wurtzite AlN (P63mc), Ga on Al's site next to Hf on Al's site, charge 0, spin 1/2, about C1 symmetry, nucleus: Al with 4 N at 1.90 to 1.92 Å, 2.97 Å from the atom with the most spin
functional: DD-PBE0 on HSE06 geometries
remark: the isotropic part lacks core polarization
isotropic ²⁷Al hyperfine coupling a: 9.69 MHz
axial ²⁷Al hyperfine coupling b (A∥ = a + 2b): 8.21 MHz

α-Al2O3, Co_i defect, charge +2, spin 3/2, about Ci symmetry, nucleus: Al with 6 O at 1.82 to 1.99 Å and 1 Co at 2.25 Å, 2.25 Å from the atom with the most spin, mean of 2 alike
functional: DD-PBE0 on HSE06 geometries
remark: the isotropic part lacks core polarization
isotropic ²⁷Al hyperfine coupling a: -5.55 MHz
axial ²⁷Al hyperfine coupling b (A∥ = a + 2b): 1.22 MHz